- HZO (space group Pc), (Sr_Hf–N_O) defect complex, polar orthorhombic phase, Hf and Zr in alternate (001) planes, charge 0, spin 1/2, on the O site with 2 Hf and 1 Zr at a mean 2.11 Å, about C1 symmetry, nucleus: O with 2 Hf at 1.99 to 2.18 Å and 1 Zr at 2.12 Å, 2.72 Å from the atom with the most spin: HSE06 ¹⁷O isotropic hyperfine coupling constant -6.79 MHz, anisotropic ¹⁷O hyperfine coupling constant b (A∥ = a + 2b) -3.31 MHz, e²qQ/h for ¹⁷O 0.95 MHz, asymmetry of the EFG tensor 0.65, spin-up minus spin-down electron count in the atom's Voronoi cell 0.018 electrons, s-orbital spin population in the atom's PAW sphere 0.001 electrons
- SiO2 on strained Si0.5Ge0.5(001), lattice-matched in-plane to Si, Si dangling bond (backed by two Si and one Ge, a centre of the Pb family) near the interface, 0.9 Å into the Si0.5Ge0.5 from interface 1, total charge 0, reaction: Si• + HF → Si-F + H: LC-ωPBE (remark: one path at one site in one model; the released atom ends up bonded, not free; an end point may not be fully relaxed; the path dips below its end; not checked against measurements) E_FS − E(DB⁰) − E(HF, gas) -0.13 eV
- bare Ta(110), surface Ta atom (bonded to H and 10 Ta, and to Si of the adsorbate; 0.1 Å above the adsorbate-free surface's top heavy atom) beside reacted SiH(NMe2)3 (split into C6H18N3Si (on Ta) and H (on Ta)), coverage 0.81 per nm²: r²SCAN on r²SCAN+rVV10 geometries (remark: other products may be lower) ground-state Bader charge of Ta 0.27 e, Bader charge on Ta in the core-hole state, including the charge of the hole -0.51 e
- interstitial O near the interfaces of HfO2 over SiO2 on Si(110), 4.0 Å into the amorphous HfO2 from interface 3, the second interface of SiO2 with HfO2, bonded to 2 Hf + 1 O at charge 0, bonded to 3 Hf at charge -2: HISS (remark: one site in one model; shallow levels aren't counted; the defect moves or rebonds away from this site; its depth differs with its charge) single stable charge state over the full range of E_F in the Si gap -2 e